tetragonal W2Cu3Zn (P4/mmm)
functional: HISS
average DOS within approximately ±0.2 eV of the Fermi level: 0.323 states/eV per atom

Y2Ag3 (I4/mmm), on the lattice of Sc2Ag3
functional: GAM
lowest q = 0 optical phonon frequency ν_opt (minus sign if imaginary): 105.1 cm-1

enargite-type copper thiophosphate, (001)-plane biaxial strain: -1.6%
functional: PBEsol+D3(BJ)
calculated electronic band gap: 1.14 eV

Sr2ScBiO6 (I4/m)
functional: r2SCAN
remark: without LO-TO splitting
highest phonon wavenumber at q = 0 (without LO–TO splitting): 723 cm-1

monoclinic Y4CNS2 (P2/m)
functional: PBEsol
V/N: 17.7 Å³/atom

ZrCu2Ni2Ga (Imm2), -0.5% biaxial strain in the (001) plane
functional: r2SCAN+SOC
calculated electronic band gap: 0.00 eV

orthorhombic K2PdCl3Br (Amm2)
functional: PET-OMat-S (machine-learned potential)
V/N: 32.1 Å³/atom

trigonal ordered Ge0.125Si0.875 (P3m1)
functional: OFR2
V/N: 20.2 Å³/atom